{"formula": "calcium nickel phosphide (CaNi4P3)", "sg": "P4/mmm", "xc": "r2SCAN meta-GGA", "formation energy from the elements [eV atom⁻¹]": -0.76}
{"formula": "intermetallic LiPd4Zn8", "sg": "I4/mmm", "xc": "r2SCAN meta-GGA", "formation energy from the elements [eV atom⁻¹]": -0.38}